Calculated properties

Crystal, Space group, Functional, "μ_h (AMSET, 900 K) [cm² V⁻¹ s⁻¹]", Maximum p-type power factor at 900 K from AMSET [μW/(cm K²)], "p-type Seebeck coefficient S (10¹⁹ cm⁻³, 900 K, AMSET) [μV K⁻¹]", "ZT_max (p-type, T = 900 K, κ_ph assumed)", Hole drift mobility along the second-best axis at T = 900 K from AMSET [cm² V⁻¹ s⁻¹], Fröhlich scattering rate for holes in the pristine material at 900 K [per ps]
BeZnSn2As4, "I-4, #82", "AMSET without the carriers' screening of phonons (r2SCAN's bands fitted to HSE06's, with spin-orbit coupling)", 85, 58.3, 415, 1.75, 87, 40.8